Calculated properties

When orthorhombic KLi2Ba3Cu2Po2Te6 (Cmm2) (wavelength: 633, thickness: 10) is calculated with r2SCAN, the redness (a*) is 18, the b* component in CIE L*a*b* color space is -9, the C* is 20, the solar absorptance αs (flat surface) is 52 %, the luminous transmittance in daylight (10 nm film) is 82 % and the width of the photon-energy range with indefinite permittivity is 1.62 eV.
When Na5Ba2Te2 (P4/nmm) (wavelength: 800, thickness: 10) is calculated with r2SCAN, the redness (a*) is 51, the b* component in CIE L*a*b* color space is 36, the C* is 63, the solar absorptance αs (flat surface) is 40 %, the luminous transmittance in daylight (10 nm film) is 92 % and the width of the photon-energy range with indefinite permittivity is 0.17 eV.